Crystal	Functional	Result
NiWO4(010) on top of SiO2(101) (I-42d)	r²SCAN+rVV10	shortest interfacial contact distance 1.66 Å
Bi(0001) on top of MoO3(100)	r²SCAN+rVV10	shortest interfacial contact distance 2.93 Å; interfacial dipole -2.59 eV
Pnma NiGe(101) on Fm-3m CdF2(111)	r²SCAN+rVV10	shortest interfacial contact distance 2.00 Å; interfacial dipole -0.0753 eV
F-43m BN(110) on Fd-3m C(111), fit 3	r²SCAN+rVV10	shortest interfacial contact distance 1.44 Å
In2O3(100) on top of trigonal SiO2(10-11), fit 2	r²SCAN+rVV10	shortest interfacial contact distance 1.56 Å
Nb(110) on top of ZnSe(110)	r²SCAN+rVV10	shortest interfacial contact distance 2.64 Å; interfacial dipole 0.449 eV
Cu3Ge(100) on top of ZnSb2O6(101)	r²SCAN+rVV10	shortest interfacial contact distance 1.85 Å; interfacial dipole -1.07 eV
Hf3AlN(010) on top of trigonal Si3N4(10-10)	r²SCAN+rVV10	shortest interfacial contact distance 2.14 Å; interfacial dipole -1.77 eV
P21/c MoO2(10-1) on F-43m BeTe(110)	r²SCAN+rVV10	shortest interfacial contact distance 1.52 Å; interfacial dipole -0.348 eV
LiBr(100) on top of SrBi2Ta2O9(100)	r²SCAN+rVV10	shortest interfacial contact distance 1.93 Å; interfacial dipole -0.691 eV
Fm-3m Al(111) on Pm-3m CsBr(110)	r²SCAN+rVV10	shortest interfacial contact distance 3.35 Å; interfacial dipole 0.751 eV
Pt(100) on top of tetragonal ZrO2(001), fit 2	r²SCAN+rVV10	shortest interfacial contact distance 2.01 Å; interfacial dipole 0.539 eV
WSi2(001) on top of AlGaN2(010) [wurtzite (10-10)]	r²SCAN+rVV10	shortest interfacial contact distance 1.79 Å; interfacial dipole 0.569 eV
FeCo(110) on top of KZnF3(100), fit 2	r²SCAN+rVV10	shortest interfacial contact distance 2.09 Å; interfacial dipole 0.528 eV
ZnSe(111)A on top of BaS3(100)	r²SCAN+rVV10	shortest interfacial contact distance 2.38 Å
ScS(100) on top of Mg2Sn(110)	r²SCAN+rVV10	shortest interfacial contact distance 2.93 Å; interfacial dipole -1.19 eV
LiF(100) on top of CoAl2O4(100)	r²SCAN+rVV10	shortest interfacial contact distance 1.76 Å; interfacial dipole -0.882 eV
Zr3O(0001) on top of AlN(11-20)	r²SCAN+rVV10	shortest interfacial contact distance 2.36 Å; interfacial dipole 0.928 eV
P-3m1 TiTe2(0001) on Fm-3m KCl(100)	r²SCAN+rVV10	shortest interfacial contact distance 3.77 Å; interfacial dipole 0.360 eV
Cr3C2(100) on top of cubic C(100), fit 3	r²SCAN+rVV10	shortest interfacial contact distance 1.45 Å
β-W(110) on top of SiGe(110)	r²SCAN+rVV10	shortest interfacial contact distance 2.41 Å; interfacial dipole -0.858 eV
Ni(100) on top of NaF(100)	r²SCAN+rVV10	shortest interfacial contact distance 2.05 Å; interfacial dipole 1.62 eV
Fm-3m ScS(100) on Fm-3m MgS(100)	r²SCAN+rVV10	shortest interfacial contact distance 2.59 Å; interfacial dipole 0.119 eV
NbGa3(001) on top of LaSF(001)	r²SCAN+rVV10	shortest interfacial contact distance 2.64 Å; interfacial dipole -0.225 eV
Mo2B(001) on top of AlP(100)	r²SCAN+rVV10	shortest interfacial contact distance 2.31 Å; interfacial dipole -0.908 eV
Ag(111) on top of Li2ZrF6(20-21)	r²SCAN+rVV10	shortest interfacial contact distance 2.59 Å; interfacial dipole 0.326 eV
Ag(111) on top of hexagonal GaN(11-20)	r²SCAN+rVV10	shortest interfacial contact distance 2.35 Å; interfacial dipole 0.119 eV
Fd-3m LiZn(100) on Pmc21 AlGaN2(010) [wurtzite (10-10)]	r²SCAN+rVV10	shortest interfacial contact distance 1.98 Å; interfacial dipole -1.20 eV
Mo2N(001) on top of BeS(100)	r²SCAN+rVV10	shortest interfacial contact distance 1.61 Å; interfacial dipole -0.515 eV
R-3m YOF(01-12) on Fd-3m Si(111), fit 2	r²SCAN+rVV10	shortest interfacial contact distance 1.69 Å
BaF2(110) on top of SiO2(100) (P4_12_12)	r²SCAN+rVV10	shortest interfacial contact distance 1.61 Å
Pnma Nb2C(201) on R-3 BaSnF6(11-20)	r²SCAN+rVV10	shortest interfacial contact distance 2.00 Å; interfacial dipole 0.0823 eV